crystal	space group	system	functional	remark	result	experiment
tetragonal YOCl	-	(100) surface plane, 9.7 Å slab	MACE-MPA-0 (machine-learned potential)	-	γ_surf 0.71 J m⁻²	-
AgIn2PSe2	I-4m2	-	MACE-MPA-0 (machine-learned potential)	-	Voigt–Reuss–Hill shear modulus 14.31 GPa; VRH Young's modulus 38.93 GPa; second-order elastic constant C11 72.55 GPa; second-order elastic constant C12 26.00 GPa; second-order elastic constant C13 40.21 GPa; second-order elastic constant C33 58.85 GPa	-
Ga3Ti5	I4/mcm	(101) surface plane, 11.1 Å slab	r²SCAN	doubtful	mean NN distance 2.630 Å; film thickness measured between the outermost atomic centers 9.835 Å; minimum distance between any two atoms 2.495 Å	-
CsCl-type CuPd	-	Ni_Pd, substituted fraction x = 1/16	PBEsol	-	D(E) averaged from about 0.4 eV below to about 0.4 eV above E_F 1.137 states/eV per atom; electron spin polarization in an energy window around E_F -5.61 %; net spin magnetisation per cell 0.600 Bohr magnetons; highest spin moment of any atom 0.351 Bohr magnetons	-
La2Pt4AlGe3	P-4m2	neutral Pt vacancy (site 2 of 3), 30-atom cell	HSE06	doubtful: the cell may not be fully relaxed	D(E) averaged from about 0.4 eV below to about 0.4 eV above E_F 0.434 states/eV per atom	-
Sc3Se	Pnma	La_Sc (14-fold site), substituted fraction x = 1/24	r²SCAN	-	unit cell dimension a 6.655 Å; b lattice parameter 8.805 Å; c-axis length 6.036 Å; doped-site bond distance d_avg, averaged over the 2 nearest neighbours 2.965 Å; ΔV/V (per-atom volumes) 1.437 %	-
Cd2Pb4S3Se3	C2/m	(010) surface plane, 18.5 Å slab	HSE06	-	ionization potential (IP) 4.66 eV	-
titanite-type CaGe2O5	C2/c	-	HSEsol	-	calculated largest E_g near the Fermi energy 4.787 eV; calculated energy separation between the highest filled and lowest empty states 4.787 eV	-
TaTi2Ge	P4/mmm	(110) surface plane, 4.7 Å slab	r²SCAN	-	work function φ 4.56 eV	-
GaS	C2/m	-	DD-RSH-CAM	-	calculated band-gap energy 2.67 eV	GaS (β): band gap = 2.5 eV (indirect)
AlGaCu4TiSc	P4/mmm	Zn_Cu, substituted fraction x = 1/16	r²SCAN	-	unit cell dimension a 4.265 Å; c-axis length 6.144 Å; doped-site bond distance d_avg, averaged over the 14 nearest neighbours 2.818 Å; ΔV/V (per-atom volumes) 0.619 %	-
MgS2C2O6F6	R-3	-	SevenNet-l3i5+D3(BJ) (machine-learned potential)	-	lowest q = 0 optical phonon frequency ν_opt (minus sign if imaginary) 46.05 cm^-1	-
SnBa2Te3	C2/c	-	HSE06	-	volume per atom 40.7 Å³/atom	-
Cs2AgPbCl6	I4/mmm	neutral Cs vacancy, 40-atom cell	BEEF-vdW	-	D(E) averaged from about 0.4 eV below to about 0.4 eV above E_F 0.179 states/eV per atom	-
theta-CuAl2	I4/mcm	Nb_Cu, doped with 6.25% niobium	r²SCAN	-	unit cell dimension a 6.061 Å; c-axis length 4.804 Å; doped-site bond distance d_avg, averaged over the 10 nearest neighbours 2.642 Å; ΔV/V (per-atom volumes) 2.165 %	-
Fe4Ge	I4/m	-	PBEsol	without LO-TO splitting	highest optical phonon frequency at Γ 312 cm^-1	-